With r²SCAN ΔSCF on r²SCAN+rVV10 geometries, we obtain for a Cl atom (in AlCl2; bonded to Al) of the adsorbed product of the step O-H* + AlCl3 → O-AlCl2* + HCl on hydroxylated monoclinic HfO2(001), with 7.6 bridging OH per nm² (coverage 0.95 per nm²) (remark: its lab check passed, but had no case like this; the product may have lower forms) a Cl 2p3/2 BE (vs. E_vac of the adsorbate-free surface, one-point calibration to experiment) of 203.53 eV.

With HSE06 ΔSCF on r²SCAN+rVV10 geometries, we obtain for a Cl atom (bonded to Cl) of intact adsorbed Cl2 on clean In0.5Ga0.5As(110) surface (θ = 0.69 nm⁻²) (remark: its lab check passed, but had no case like this; the alloy is an ordered stand-in; at best metastable, as a reacted form is lower; less sure, as electrons probably drifted into a level that the hole pulls down) a Cl 2p3/2 BE (vs. E_vac of the adsorbate-free surface, one-point calibration to experiment) of 201.27 eV.

With r²SCAN ΔSCF on r²SCAN+rVV10 geometries, we obtain for a Cl atom (bonded to Ti of the surface) of the adsorbed product of the step WCl5 → WCl4* + Cl* on clean TiN(100) surface (θ = 0.86 nm⁻²) (remark: its lab check passed, but had no case like this; may be in another magnetic state; the product may have lower forms) a Cl 2p3/2 core-level binding energy relative to E_F (calibrated against one experimental peak) of 197.85 eV.

Calculations on a Cl atom (in ClOP; bonded to P) of the adsorbed product of the step O-H* + O-POCl2* → (O)2POCl* + HCl (earlier: POCl3 binds at O-H and loses Cl as HCl) on am-SiO2 with a surface OH concentration of 4.1 per nm² (θ = 0.69 nm⁻²) with HSE06 ΔSCF on r²SCAN+rVV10 geometries (remark: its lab check passed, but had no case like this; one small patch, and a learned potential made the glass; the surface is metastable, as it has a lower form; the product may have lower forms) yield a Cl 2p3/2 BE (vs. E_vac of the adsorbate-free surface, one-point calibration to experiment) of 206.67 eV.

With PBEsol ΔSCF on r²SCAN+rVV10 geometries, we obtain for a Cl atom (bonded to Si, and to W of the surface) of intact adsorbed SiH2Cl2 on bare W(110) (coverage 0.88 per nm²) (remark: its lab check passed, but had no case like this; at best metastable, as a reacted form is lower) a Cl 2p3/2 core-level binding energy relative to E_F (calibrated against one experimental peak) of 198.95 eV.

With HSE06 ΔSCF on r²SCAN+rVV10 geometries, we obtain for a Cl atom (bonded to 3 Zn of the surface) of reacted TiCl4 (split into Cl3Ti (on F, O and Zn) and Cl (on Zn)) on wurtzite ZnO(10-10) fluorinated to 11.9 F/nm² (θ = 0.75 nm⁻²) (remark: its lab check passed, but had no case like this; the surface is metastable, as it has a lower form; other products may be lower) a Cl 2p3/2 BE (vs. E_vac of the adsorbate-free surface, one-point calibration to experiment) of 206.14 eV.

With r²SCAN ΔSCF on r²SCAN+rVV10 geometries, we obtain for a Cl atom (in Cl5H5HfN3Si2; bonded to Si; Cl-Si 2.04 Å; one of 4 alike) of the adsorbed product of the step Hf-N-H* + Si2Cl6 → Hf-N-Si(SiCl3)Cl2* + HCl (earlier: HfCl4 binds at N-H and loses Cl as HCl, then NH3 replaces the grafted group's Cl with NH2, releasing HCl (three times); SiCl3 = trichlorosilyl) on β-Si3N4(0001) surface with 6.0 NH2 and 6.0 NH groups per nm² (θ = 0.67 nm⁻²) (remark: its lab check passed, but had no case like this; the product may have lower forms) a Cl 2p3/2 BE (vs. E_vac of the adsorbate-free surface, one-point calibration to experiment) of 203.37 eV.

Calculations on a Cl atom (in Cl3OW; bonded to W, and to 2 Mo of the surface) of reacted WOCl4 (split into Cl3OW (on Mo) and Cl (on Mo)) on bare Mo(110) (coverage 0.89 per nm²) with r²SCAN ΔSCF on r²SCAN+rVV10 geometries (remark: its lab check passed, but had no case like this; other products may be lower) yield a Cl 2p3/2 core-level binding energy relative to E_F (calibrated against one experimental peak) of 199.76 eV.